PbGe2Te3 (No. 8), +2% biaxial strain parallel to (001), zero out-of-plane strain by SevenNet-0 (machine-learned potential) (remark: doubtful: it relaxed to a cell whose proportions differ from the given one's by over 8%) => strain energy 8.609 meV per atom, average in-plane stress (σxx + σyy)/2 (tensile > 0) 1.054 GPa
YbNi2Si2 (No. 139), ε_biax = -1.5% in the (100) plane by PBEsol (remark: without LO-TO splitting) => top zone-centre optical mode 419 cm-1
CrCo2Al (No. 225), +2% biaxial strain parallel to (001), zero out-of-plane strain by optB88-vdW => net spin moment 0.7 μB/atom [measured: unstrained CrCo2Al (L2_1, Fm-3m): saturation moment per atom 0.375 μB (polycrystal, annealed 1200 K, 24 h)]
In2Ga2SbAs3 (No. 160) by PET-OMat-S (machine-learned potential) => isotropic shear modulus μ (Hill approximation) 27.05 GPa, aggregate Young's modulus Y (VRH) 68.61 GPa, C11 90.02 GPa, C12 31.88 GPa, C13 25.51 GPa, C33 98.54 GPa